| compound | symmetry | method | average frequency ω_avg of the polar lattice vibrations [1/cm] |
|---|---|---|---|
| KFe₃Ti₃NbO₁₂ | R3 | derived from displacements and Berry phases for the dielectric response (r2SCAN+U) | 85 |
| Ti₃Ru₂O₁₁ | C2/c | derived from displacements and Berry phases for the dielectric response (r2SCAN) | 103 |
| Fe₂VO₅ | C2/c | derived from displacements and Berry phases for the dielectric response (r2SCAN+U) | 249 |
| CaCoTi₂O₆ | P4₂/nmc | derived from displacements and Berry phases for the dielectric response (r2SCAN+U) | 113 |
| FeTiTaO₆ | P4₂nm | derived from displacements and Berry phases for the dielectric response (r2SCAN+U) | 211 |
| TaVO4 | I41md | derived from displacements and Berry phases for the dielectric response (r2SCAN+U) | 155 |
| CaBiFeTiO6 | R3 | derived from displacements and Berry phases for the dielectric response (r2SCAN+U) | 146 |
| Ba₃NbO₆ | P1 | derived from displacements and Berry phases for the dielectric response (r2SCAN) | 114 |